HISS + one-dimensional multiphonon theory with HSE06 coupling run on beta-Si3N4, Ir interstitial, net spin 1 μB at charge +2 and 2 μB at charge +1 (remark: the carrier changes its orbital on the way; from an extrapolated curve; other routes probably dominate; depends on where the coupling is taken; such values missed their lab check badly, and real capture can be far faster) finished: direct NMP hole capture cross section, 300 K, charge state +1 = 1.7e-22 cm²
r2SCAN + one-dimensional multiphonon theory with HSE06 coupling run on zinc-blende SiGe in F-43m, interstitial F, an ordered alloy, net spin 0 μB at charge +1 and 1 μB at charge 0 (remark: the same atoms are lower as another defect; one charge is never the lowest (negative U); from an extrapolated curve; near or past the s-wave limit, so it only shows fast capture; such values missed their lab check badly, and real capture can be far faster) finished: electron capture cross-section σ_n at 300 K via direct multiphonon emission, defect charge q = +1 before capture = 8e-13 cm²
r2SCAN + one-dimensional multiphonon theory with HSE06 coupling run on beta-Ga2O3, N dopant on an O site, on the O site with 3 Ga neighbours at a mean 1.91 Å, net spin 1 μB at charge +4 and 0 μB at charge +3 (remark: it has rearranged away from the named sites; the same atoms are lower as another defect; one charge is never the lowest (negative U); the spin is unsure; from an extrapolated curve; other routes probably dominate; depends on where the coupling is taken; such values missed their lab check badly, and real capture can be far faster) finished: electron capture cross-section σ_n at 300 K via direct multiphonon emission, defect charge q = +4 before capture = 1.5e-19 cm²
r2SCAN + one-dimensional multiphonon theory with HSE06 coupling run on hexagonal GaN, Ge dopant on a N site, net spin 2 μB at charge +1 and 1 μB at charge 0 (remark: from an extrapolated curve; other routes probably dominate; depends on where the coupling is taken; such values missed their lab check badly, and real capture can be far faster) finished: electron capture cross-section σ_n at 300 K via direct multiphonon emission, defect charge q = +1 before capture = 2.7e-21 cm²
HISS + one-dimensional multiphonon theory with HSE06 coupling run on diamond cubic Si in Fd-3m, S-N pair (S_Si–N_i), net spin 0 μB at charge +1 and 1 μB at charge 0 (remark: depends on the cell's size; from an extrapolated curve; near or past the s-wave limit, so it only shows fast capture; such values missed their lab check badly, and real capture can be far faster) finished: electron capture cross-section σ_n at 300 K via direct multiphonon emission, defect charge q = +1 before capture = 1.7e-13 cm²
DD-r2SCAN + one-dimensional multiphonon theory with HSE06 coupling run on corundum (Al2O3), Br dopant on an O site, net spin 2 μB at charge +3 and 1 μB at charge +2 (remark: one charge is never the lowest (negative U); the spin is unsure; from an extrapolated curve; the repulsion is overstated; such values missed their lab check badly, and real capture can be far faster) finished: direct NMP hole capture cross section, 300 K, charge state +2 = 6.1e-22 cm²
HISS + one-dimensional multiphonon theory with HSE06 coupling run on 4H-SiC in P63mc, F-vacancy pair (F_C–V_Si), on the hexagonal site of C and the quasi-cubic site of Si, net spin 1 μB at charge 0 and 0 μB at charge -1 (remark: from an extrapolated curve; other routes probably dominate; such values missed their lab check badly, and real capture can be far faster) finished: direct NMP hole capture cross section, 300 K, charge state -1 = 7.5e-24 cm²
HISS + one-dimensional multiphonon theory with HSE06 coupling run on monoclinic HfO2 in P21/c, Bi on Hf's site, net spin 1 μB at charge 0 and 0 μB at charge -1 (remark: one charge is never the lowest (negative U); the host also self-traps holes; other routes probably dominate; such values missed their lab check badly, and real capture can be far faster) finished: direct NMP hole capture cross section, 300 K, charge state -1 = 1.2e-21 cm²
HISS + one-dimensional multiphonon theory with HSE06 coupling run on diamond-cubic Ge in Fd-3m, Pt on Ge's site, net spin 1 μB at charge +1 and 0 μB at charge 0 (remark: the spin is unsure; from an extrapolated curve; such values missed their lab check badly, and real capture can be far faster) finished: direct NMP hole capture cross section, 300 K, charge state 0 = 6.7e-14 cm²
HISS + one-dimensional multiphonon theory with HSE06 coupling run on HfZrO4 in Pc, Mg dopant on a Hf site, net spin 1 μB at charge -1 and 0 μB at charge -2 (remark: one charge is never the lowest (negative U); the host also self-traps holes; from an extrapolated curve; near or past the s-wave limit, so it only shows fast capture; such values missed their lab check badly, and real capture can be far faster) finished: direct NMP hole capture cross section, 300 K, charge state -2 = 7.7e-13 cm²
HSE06 + one-dimensional multiphonon theory run on low quartz (SiO2), Re dopant on a Si site, net spin 1 μB at charge 0 and 2 μB at charge -1, in a metastable form at charge -1 (remark: from an extrapolated curve; other routes probably dominate; depends on where the coupling is taken; such values missed their lab check badly, and real capture can be far faster) finished: electron capture cross-section σ_n at 300 K via direct multiphonon emission, defect charge q = 0 before capture = 3.7e-18 cm², electron capture cross-section σ_n at 150 K via direct multiphonon emission, defect charge q = 0 before capture = 4e-18 cm², electron capture cross-section σ_n at 450 K via direct multiphonon emission, defect charge q = 0 before capture = 3.6e-18 cm², nonradiative electron capture coefficient at 300 K, direct multiphonon emission, for a center initially in charge state 0 = 6.2e-11 cm³/s, E_σ for electron capture near 300 K, initial charge state q = 0 = 0.00 eV
HISS + one-dimensional multiphonon theory with HSE06 coupling run on wurtzite AlN in P63mc, vacancy of Al, net spin 2 μB at charge +1 and 3 μB at charge 0 (remark: may be a broken-symmetry spin state; such values missed their lab check badly, and real capture can be far faster) finished: direct NMP hole capture cross section, 300 K, charge state 0 = 9.2e-17 cm²
HISS + one-dimensional multiphonon theory with HSE06 coupling run on InGaZnO4 in P2/m, antisite Zn on the Ga sublattice, with its cations ordered, net spin 1 μB at charge 0 and 0 μB at charge -1 (remark: other routes probably dominate; such values missed their lab check badly, and real capture can be far faster) finished: electron capture cross-section σ_n at 300 K via direct multiphonon emission, defect charge q = 0 before capture = 8.9e-22 cm²
HSE06 + one-dimensional multiphonon theory run on wurtzite ZnO in P63mc, N dopant on an O site, net spin 1 μB at charge 0 and 0 μB at charge -1 (remark: this level is far from its measurements; from an extrapolated curve; other routes probably dominate; near or past the s-wave limit, so it only shows fast capture; depends on where the coupling is taken; such values missed their lab check badly, and real capture can be far faster) finished: direct NMP hole capture cross section, 300 K, charge state -1 = 1.2e-15 cm², direct NMP hole capture cross section, 150 K, charge state -1 = 6.6e-16 cm², direct NMP hole capture cross section, 450 K, charge state -1 = 2.4e-15 cm², direct multiphonon rate coefficient for hole capture at T = 300 K into the defect with initial charge q = -1 = 1.1e-08 cm³/s, E_a(σ_p) near 300 K, q = -1 before capture = 0.04 eV